| crystal | space group | system | functional | remark | result |
|---|---|---|---|---|---|
| Ba<sub>2</sub>AgP | R3m | - | r2SCAN | doubtful | hole effective mass (harmonic mean over directions) 1.079 m₀ |
| ScAlRh<sub>2</sub> | Fm-3m | on the lattice of ScZrRh2 | r2SCAN | - | lowest ω<sub>opt</sub>(Γ) (< 0 if imaginary) 133.4 cm-1 |
| ordered BaTe<sub>0.75</sub>Se<sub>0.25</sub> | Pm-3m | on the lattice of Ba4PoTe3 | PBEsol | - | lowest ω<sub>opt</sub>(Γ) (< 0 if imaginary) 40.31 cm-1; relative permittivity ε<sub>r</sub> (electronic contribution, averaged over directions) 5.871; orientationally averaged refractive index in the long-wavelength limit 2.423; n<sub>e</sub> − n<sub>o</sub> 0.000 |
| HfVI6 | C2/m | +0.75% biaxial strain in the (0001) plane | r²SCAN+D3(BJ) | - | a 7.268 Å; b 12.59 Å; unit-cell edge length c 6.699 Å; crystal density 5.369 g/cc; average nearest-neighbor distance 2.830 Å; minimum first-shell distance around Hf 2.842 Å |